Calculated properties

crystal	symmetry	system	functional	result
Ti3Mn5Co3Zn	P3m1, No. 156	-	SevenNet-l3i5 (machine-learned potential)	c44 43.90 GPa; Hill-averaged Poisson ratio 0.349; longitudinal sound speed in the polycrystalline material 5.920 km/s; transverse sound velocity vt of the polycrystalline aggregate 2.848 km/s; θD from elastic constants 411.9 K
CdSnTe2	P4/mmm, No. 123	at the lattice parameters of PbSnTe2	PET-OMat-S (machine-learned potential)	c44 14.87 GPa; Hill-averaged Poisson ratio 0.229; longitudinal sound speed in the polycrystalline material 2.799 km/s; transverse sound velocity vt of the polycrystalline aggregate 1.660 km/s; θD from elastic constants 168.4 K
Ga2B2P3Sb	R3m, No. 160	-	PET-MAD-S 1.6 (machine-learned potential)	c44 58.68 GPa; Hill-averaged Poisson ratio 0.221; hardness (Vickers, empirical estimate) 10.51 GPa; longitudinal sound speed in the polycrystalline material 6.593 km/s; transverse sound velocity vt of the polycrystalline aggregate 3.945 km/s; θD from elastic constants 501.1 K
TaNb6MoC4	P3m1, No. 156	-	PET-OMAD-S (machine-learned potential)	c44 42.71 GPa; Hill-averaged Poisson ratio 0.344; longitudinal sound speed in the polycrystalline material 5.738 km/s; transverse sound velocity vt of the polycrystalline aggregate 2.801 km/s; θD from elastic constants 392.7 K
ordered Hg0.5Zn0.5Se0.25Te0.75	P-4m2, No. 115	-	Stillinger-Weber (force field)	c44 23.80 GPa; Hill-averaged Poisson ratio 0.341; longitudinal sound speed in the polycrystalline material 3.251 km/s; transverse sound velocity vt of the polycrystalline aggregate 1.598 km/s; θD from elastic constants 173.2 K
ordered Hg0.75Zn0.25S0.25Te0.75	R3m, No. 160	-	DFT (PBEsol)	c44 10.71 GPa; Hill-averaged Poisson ratio 0.355; longitudinal sound speed in the polycrystalline material 2.954 km/s; transverse sound velocity vt of the polycrystalline aggregate 1.399 km/s; θD from elastic constants 150.4 K
CoCuSb3	P63mc	-	MACE-MPA-0 (machine-learned potential)	c44 24.60 GPa; Hill-averaged Poisson ratio 0.378; longitudinal sound speed in the polycrystalline material 3.858 km/s; transverse sound velocity vt of the polycrystalline aggregate 1.709 km/s; θD from elastic constants 209.3 K
Ru9Al	P-6m2, No. 187	-	SevenNet-0 (machine-learned potential)	c44 24.68 GPa; Hill-averaged Poisson ratio 0.445; longitudinal sound speed in the polycrystalline material 5.271 km/s; transverse sound velocity vt of the polycrystalline aggregate 1.662 km/s; θD from elastic constants 233.7 K
ordered Mg0.375Hg0.25Zn0.375S	P3m1, No. 156	-	PET-OMat-S (machine-learned potential)	c44 18.64 GPa; Hill-averaged Poisson ratio 0.334; longitudinal sound speed in the polycrystalline material 4.526 km/s; transverse sound velocity vt of the polycrystalline aggregate 2.259 km/s; θD from elastic constants 265.6 K
Al8Sn	I4/mmm, No. 139	-	PET-MAD-S 1.6 (machine-learned potential)	c44 29.40 GPa; Hill-averaged Poisson ratio 0.366; longitudinal sound speed in the polycrystalline material 5.601 km/s; transverse sound velocity vt of the polycrystalline aggregate 2.574 km/s; θD from elastic constants 334.9 K
La2NdAg	I4/mmm, No. 139	-	PET-OMat-S (machine-learned potential)	c44 26.45 GPa; Hill-averaged Poisson ratio 0.263; longitudinal sound speed in the polycrystalline material 2.809 km/s; transverse sound velocity vt of the polycrystalline aggregate 1.593 km/s; θD from elastic constants 166.6 K
TaRu3	I4/mmm, No. 139	-	MACE-MPA-0 (machine-learned potential)	c44 141.6 GPa; Hill-averaged Poisson ratio 0.309; longitudinal sound speed in the polycrystalline material 5.512 km/s; transverse sound velocity vt of the polycrystalline aggregate 2.895 km/s; θD from elastic constants 392.6 K